{"compound": "(0001)-oriented α-Al2O3 with a hydroxylated surface (15.3 bridging OH sites/nm²)", "system": "band of the symmetric Hf-O stretch of OH bonded to Hf (mixed with the bend of OH bonded to Hf; antisymmetric Al-O stretch of OH bonded to two Al; one mode per cell) at the reacting site after the step O-H* + O-Hf(OH)3* → (O)2Hf(OH)2* + H2O (earlier: HfCl4 binds at O-H and loses Cl as HCl, then H2O replaces the grafted group's Cl with OH, releasing HCl (three times)), cell area 1.4 nm²", "method": "r2SCAN+rVV10", "remark": "the product may have lower forms; less sure, as it couples to atoms that were held", "assigned motion's contribution to the vibrational band [%]": 44}